DFT results

crystal; system; method; remark; result
monoclinic HfO2; vacancy-Ca pair (V_O–Ca_Hf), q = -2, 3-fold coordinated O site, host O–Hf bond lengths 2.04–2.14 Å; r²SCAN; the vacancy's electrons may be shared out unevenly; "net Bader charge of one oxygen atom located 2.3 Å from the centre of the defect -1.30 e; net Bader charge of one oxygen atom located 2.4 Å from the centre of the defect -1.29 e; net Bader charge of one oxygen atom located 2.5 Å from the centre of the defect -1.35 e; net Bader charge of one hafnium atom located 2.6 Å from the centre of the defect 2.17 e; net Bader charge of one oxygen atom located 2.6 Å from the centre of the defect -1.34 e; net Bader charge of one hafnium atom located 2.8 Å from the centre of the defect 1.96 e"
(101)-oriented α-cristobalite SiO2 with a single-silanol surface concentration of 4.9 × 10¹⁴ cm⁻²; "surface O atom (bonded to H and Si, and to Fe of the adsorbate; donating an H bond to O; 0.3 Å below the adsorbate-free surface's top heavy atom) beside the adsorbed product of the step Fe(CO)5 → Fe(CO)4* + CO, adsorbate coverage of 0.61 per nm²"; r2SCAN on r2SCAN+rVV10 geometries; "the product may have lower forms; less sure, as electrons probably drifted into a level that the hole pulls down"; Bader atomic charge q(O) in the core-hole final state, hole charge counted -0.89 e